We ran r2SCAN on W$_{3}$N (P6$_{3}$22) and found that its near-Fermi-level density of states (DOS, window half-width ≈ 0.2 eV) is 0.480 states/eV per atom.
We ran r2SCAN on InGa$_{2}$NSb$_{2}$ (Cm) and found that its lowest optical-branch frequency at the BZ center (negative for an imaginary mode) is 42.93 cm⁻¹.
We ran SevenNet-l3i5 (machine-learned potential) on SnSe2O6 (P21/c) (+2.4% biaxial strain in the (100) plane) and found that its strain energy is 2.354 meV/atom and its average in-plane stress (tensile positive) is 0.960 GPa.
When Pb$_{4}$Hg$_{2}$Se$_{2}$TeS$_{3}$ (C2) is calculated with PBEsol (remark: without LO-TO splitting), the highest phonon wavenumber at q = 0 (without LO–TO splitting) is 235 cm⁻¹.
When IrNi$_{2}$Ag (R-3m) is calculated with r2SCAN, the atomic volume is 13.2 A^3/atom.
When TiMoAl (P6$_{3}$/mmc) is calculated with HISS, the near-Fermi-level density of states (DOS, window half-width ≈ 0.2 eV) is 0.342 states/eV per atom.
When ScInGaN$_{3}$ (P3m1) (P = 6 GPa) is calculated with r2SCAN, the lowest optical-branch frequency at the BZ center (negative for an imaginary mode) is 117.3 cm⁻¹, the direction-averaged lattice contribution to the thermal conductivity at 300 K is 9.134 W/m-K, the κ$_{ph}$(300 K) perpendicular to the c axis is 9.401 W/m-K, the c-axis lattice thermal conductivity at 300 K is 8.601 W/m-K and the lattice thermal conductivity (κ$_{xx}$ + κ$_{yy}$ + κ$_{zz}$)/3 at 300 K with one isotope per element is 9.163 W/m-K.
When Ca$_{4}$AsSbO (I4mm) is calculated with MACE-MPA-0 (machine-learned potential), the bulk modulus B is 45 GPa.
We ran LDA on Pt$_{3}$Al (Pm-3m) ((110) biaxial strain, ε = -0.8%) (remark: without LO-TO splitting) and found that its highest phonon wavenumber at q = 0 (without LO–TO splitting) is 245 cm⁻¹.
When Rb$_{2}$PdAuF$_{6}$ (Fm-3m) is calculated with SevenNet-l3i5 (machine-learned potential), the atomic volume is 17.5 A^3/atom.
When Ga$_{4}$Al$_{2}$As$_{5}$Sb (P3m1) is calculated with B3PW91, the calculated E$_{g}$^dir is 1.064 eV.
When MgSnO2 (I4mm) is calculated with r²SCAN+D3(BJ), the lowest optical-branch frequency at the BZ center (negative for an imaginary mode) is 220.4 cm⁻¹.
We ran r²SCAN+SOC on VWCN (P3m1) and found that its atomic volume is 9.6 A^3/atom.
When SrLa$_{2}$AlO (P4/mmm) is calculated with HSE06, the E$_{f}$ is -1.30 eV per atom.
We ran r²SCAN+D3(BJ) on SrCaBi4O8 (Cm) (+2.4% biaxial strain in the (100) plane, other dimensions held) and found that its lowest optical-branch frequency at the BZ center (negative for an imaginary mode) is 32.43 cm⁻¹.
We ran PBEsol on Y2Mn2FeCoGe4 (C222) and found that its near-Fermi-level density of states (DOS, window half-width ≈ 0.2 eV) is 0.588 states/eV per atom, its spin polarization near the Fermi level is -18.05 % and its maximum local spin moment is 2.364 μ_B.